DFT results

When B migration by the interstitial mechanism in Pt (Fm-3m) is calculated with r2SCAN + harmonic transition-state theory (remark: this method missed its lab check on diffusivities; run without spin, though r2SCAN would give the crystal moments), the common logarithm of the diffusion constant in m² s⁻¹ at 100 °C is -22.6, the common logarithm of the diffusion constant in m² s⁻¹ at 400 °C is -15.2, the common logarithm of the diffusion constant in m² s⁻¹ at 800 °C is -11.8, the Arrhenius activation energy E_a of diffusion at 400 °C is 1.22 eV and the log10 of the diffusion pre-exponential factor D_0 (m²/s) at 400 °C is -6.1.
We ran B2GP-PLYP-D3(BJ)//ωB97X-D3(BJ) on the gas-phase dissociative electron attachment e⁻ + SnMeI → SnMe⁻ + I (remark: not checked against measurements) and found that its thermochemical threshold at 0 K is 2.03 eV.